With r2SCAN meta-GGA, we obtain for orthorhombic La2NiCuCd4 intermetallic [Amm2] a ρ × λ (worst axis) of 73.2 ×10⁻¹⁶ Ω m².